DFT results

PBE gives ZrTiN2 (P4/mmm) (+1% biaxial strain in the (110) plane) a V/N of 11.2 Å3/atom.
PBE gives ScSnSe2I (I-4m2) (+2% uniaxial strain along [001]) a V/N of 34.5 Å3/atom.
LAK gives SrPd2AsP (I4mm, no. 107) a density of states within about 0.2 eV of the Fermi energy of 0.374 states/eV per atom.
optB88-vdW gives Li2PbNAs (P4/mmm, no. 123) (+1% biaxial strain parallel to (001), zero out-of-plane strain) a lowest optical phonon frequency at Γ (imaginary shown as negative) of -45.62 cm^-1.
PBEsol predicts that GaAlO3 (Cm, no. 8) (ε_biax = +1% in the (001) plane) has a distance from oxygen to the furthest atom in its first coordination sphere of 2.096 angstrom and a relative change in the (001) interplanar spacing of -0.572 %.
PET-OMat-S (machine-learned potential) predicts that TaNbO4 (I4_1md, no. 109) has a G_H of 103.8 GPa, an E_VRH of 271.7 GPa, a single-crystal elastic constant C11 of 554.7 GPa, a single-crystal elastic constant C12 of 31.85 GPa, a single-crystal elastic constant C13 of 159.6 GPa and a single-crystal elastic constant C33 of 331.3 GPa.
MACE-MPA-0 (machine-learned potential) predicts that Au2CuInSn4 (P2/m) has a formation enthalpy of -0.07 eV per atom.
LDA predicts that BiO2 (Fm-3m) has a density of states within about 0.4 eV of the Fermi energy of 0.568 states/eV per atom.
optB88-vdW gives Sc2Ge2S5 (P-3m1) a V/N of 21.2 Å3/atom.
r²SCAN predicts that Ta2Cl (C2/m, no. 12) has a V/N of 17.9 Å3/atom.
PBE predicts that SrTiO3 (strontium titanium oxide) (P6_3/mmc, no. 194) (+3.6% biaxial strain parallel to (0001), zero out-of-plane strain) has an average nearest-neighbour interatomic distance of 2.140 angstrom, a minimum distance from Sr to its nearest neighbors of 2.703 angstrom and a distance from strontium to the furthest atom in its first coordination sphere of 2.935 angstrom.
GW (G0W0 from PBE) gives GeSi3 (P-4m2) a calculated E_g of 0.87 eV.